Computed values

- Ag2SeI4 [I4/m], on the lattice of Ag2TeI4: r²SCAN average nearest-neighbor distance ⟨dNN⟩ 2.847 angstrom, mean Se-site bond distance (CN = 4) 2.838 angstrom